{"compound": "siloxane-bridged α-quartz SiO₂(0001) with 4.9 HBr/nm² adsorbed on the bare surface", "system": "1.44 nm² cell", "method": "r²SCAN+rVV10", "remark": "a rebuilt layer, which a real surface needn't reach", "number of severed backbonds in the slab cell": 14}
{"compound": "the reaction AlH(N(CH3)2)* → AlH* + N(CH3)2* on Al-terminated γ-TiAl(110)", "method": "rev-vdW-DF2", "remark": "this method puts whole depositions too far uphill", "ΔE_rxn (species adsorbed separately) [eV]": 0.22}
{"compound": "adsorbed Rh atom on Si-terminated RhSi(011) (MnP type)", "system": "ideal cut, lowest-energy termination", "method": "DFT (PBEsol)", "remark": "not checked against measurements", "effective formation energy (stoichiometric bulk reference, 300 °C) [eV]": 1.40}
{"compound": "MgCp2 adsorbed on bare rutile SnO2(110)", "system": "coverage 0.78 per nm², intact", "method": "r²SCAN+rVV10", "remark": "not checked against measurements; partly dissociated, with a bond stretched by over 18%; depends on the slab's thickness", "adsorption energy, defined as E(adsorbate/surface) − E(surface) − E(free adsorbate) [eV]": -3.40}
{"compound": "CCN* dissociation into CN* and C* on the Al/Sc-terminated Al₃Sc(111) surface", "method": "harmonic transition-state theory on optB88-vdW//rev-vdW-DF2", "remark": "the same calculation in rev-vdW-DF2 missed its lab check on barriers; an adsorbed atom has sunk below the surface; the surface itself rearranges", "log₁₀(k_−1/s⁻¹), reverse step, per site with θ = 1 for each reacting adsorbate, T = 300 °C": -1.2}
{"compound": "gas-phase dissociation TiCl(OMe) → Ti(OMe) + Cl", "method": "r²SCAN-D4//ωB97X-D3(BJ)", "remark": "not checked against measurements; a ground state's spin is unsure", "ΔE_diss(0 K) [eV]": 5.30}
{"compound": "gas-phase reaction ZrEtCl3 → ZrCl3 + Et", "method": "a collision-limit estimate on r²SCAN-D4//PBE0-D3(BJ)", "remark": "not checked against measurements", "log10 of an upper bound on the high-pressure rate constant in s⁻¹ at 200 °C": -9.6, "log10 of an upper bound on the high-pressure rate constant in s⁻¹ at 300 °C": -4.6, "log10 of an upper bound on the high-pressure rate constant in s⁻¹ at 400 °C": -1.1}
{"compound": "InGaZnO4", "space_group": "P2/m", "system": "interstitial H next to interstitial O, Ga and Zn ordered in rows, charge 0, spin 1/2, about C1 symmetry", "method": "HSE06 hybrid DFT", "remark": "this charge is never the stable one", "total net spin on gallium atoms [electrons]": -0.01, "total net spin on hydrogen atoms [electrons]": 0.00, "total net spin on indium atoms [electrons]": 0.00, "total net spin on oxygen atoms [electrons]": 1.00, "total net spin on zinc atoms [electrons]": 0.01}
{"compound": "diamond cubic Si", "system": "nearest-neighbor In_Si–v_Si pair, charge -1, spin 1, about D3d symmetry, nucleus: In with 6 Si at 2.83 to 2.85 Å, part of the defect, 2.83 Å from the atom with the most spin", "method": "r²SCAN on HSE06 geometries", "remark": "the isotropic part lacks core polarization; in a test radical the isotropic part was over 25% off the all-electron value", "isotropic hyperfine coupling constant a_iso for ¹¹⁵In [MHz]": -302, "anisotropic ¹¹⁵In hyperfine interaction constant b (A∥ = a + 2b) [MHz]": 2.00}
{"compound": "bare Au(111)", "system": "ordered monolayer of the thiol C4H10S (R-SH → RS* + ½ H2, R = butyl), 5.49 molecules per nm², 2 per cell", "method": "rev-vdW-DF2", "remark": "not checked against measurements; without the herringbone reconstruction", "substrate workfunction (WF) before SAM deposition [eV]": 5.48}
{"compound": "second transition state in the aqueous cleavage of the B-O bond of B(OH)F-OSi(OH)3 (a cluster model of borosilicate glass) by HF2⁻", "system": "3 further explicit waters, etchant at 1 mol/L, associative path; at this point: B-O breaks and 2 H transfers", "method": "ωB97M-V/SMD//B3LYP-D4", "Wiberg bond order (WBO) of the boron–oxygen bond to the leaving group": 0.21, "charge of the central B in Knizia's intrinsic atomic orbital scheme [e]": 1.07, "IAO charge on the leaving O [e]": -0.87}
{"compound": "bare Ru(0001)", "system": "C atom (in C9H9O3Ru; bonded to 3 C and Ru, and to Ru of the surface) of the adsorbed product of the step Ru(dmbd)(CO)3 → C9H9O3Ru* + H* (Ru(dmbd)(CO)3 dissociates at a C-H bond of one of the diene's methyls; dmbd = 2,3-dimethylbutadiene), coverage 0.99 per nm²", "method": "r²SCAN ΔSCF on r²SCAN+rVV10 geometries", "remark": "its lab check passed, but had no case like this; the product may have lower forms", "C 1s core-level binding energy (CLBE, Fermi-level reference, aligned to one measured peak) [eV]": 285.03}
{"compound": "gas-phase reaction Te(NEt2)2 → Te(NHEt)(NEt2) + C2H4", "method": "CCSD(T)//PBE0-D3(BJ)", "remark": "not checked against measurements", "ΔH‡ (298 K), one step [kJ mol⁻¹]": 256.6}
{"compound": "t-HfO₂ (110) slab in vacuum (P42/nmc, 2 cation layers)", "system": "indexed on a 3.6 × 3.6 × 5.2 Å cell, with 2 H2O taken up on each face per 26 Å² cell", "method": "r²SCAN+rVV10", "remark": "not checked against measurements", "effective coordination number (ECN) in cation layer 1 from the surface, top and bottom averaged": 7.05}
{"compound": "gas-phase fragmentation of the rearranged Hf(CF₃)Cl₃⁺ cation to Cl⁺ and neutral Hf(CF₃)Cl₂", "method": "ωB97M-V//ωB97X-D3(BJ)", "remark": "not checked against measurements", "dissociation energy (T = 0 K) [eV]": 8.57}
{"compound": "HfO2/SiO2 on Si(001) (model 2)", "system": "mean line of the regular O atoms inside the amorphous SiO2 on the channel's lower face in a stack", "method": "HSE06 ΔSCF", "remark": "one small model of the interface; includes this model's interface dipole", "O 1s XPS chemical shift referenced to the mean line in the interior of the amorphous SiO₂ above the channel [eV]": -0.40}